Formula, System, Functional, O-H distance in the transition state (breaking bond) [Å], Magnitude of the transition state's imaginary frequency (rigid slab) [cm-1], Net Bader charge on the adsorbate in the transition state [e], Zero-point correction to the forward barrier [eV]
the reaction H2O2* → OOH* + H* on Ir(111) precovered with 1.9 (MeCp) per nm², 1.61 nm² cell, rev-vdW-DF2, 1.37, 1045, -0.29, -0.18